Simulation summary

compound	symmetry	system	theory	remark	result
ordered In0.75Al0.25As	P-43m	copper atom occupying an indium lattice site (Cu_In), alloy with an ordered atomic arrangement	r²SCAN+rVV10	-	dNN(Cu–As) at q = 0 2.38 angstrom; copper displacement from the lattice site in the 0 charge state 0.05 angstrom; dNN(Cu–As) at q = -1 2.40 angstrom; copper displacement from the lattice site in the -1 charge state 0.01 angstrom; dNN(Cu–As) at q = -2 2.38 angstrom; copper displacement from the lattice site in the -2 charge state 0.01 angstrom
ZB indium(III) arsenide	-	copper atom occupying an indium lattice site (Cu_In)	r²SCAN+rVV10	-	dNN(Cu–As) at q = -1 2.33 angstrom; copper displacement from the lattice site in the -1 charge state 0.12 angstrom
zinc-blende boron monoarsenide	-	Cu incorporated on the B sublattice	HSE06	-	dNN(Cu–As) at q = +1 2.23 angstrom; copper displacement from the lattice site in the +1 charge state 0.07 angstrom; dNN(Cu–As) at q = 0 2.21 angstrom; copper displacement from the lattice site in the 0 charge state 0.05 angstrom; dNN(Cu–As) at q = -1 2.20 angstrom; copper displacement from the lattice site in the -1 charge state 0.05 angstrom
CuAu-ordered Ga0.5Al0.5As	P-4m2	copper atom occupying an aluminum lattice site (Cu_Al), alloy with an ordered atomic arrangement	HSE06	this charge state isn't settled	dNN(Cu–As) at q = -2 2.38 angstrom; copper displacement from the lattice site in the -2 charge state 0.01 angstrom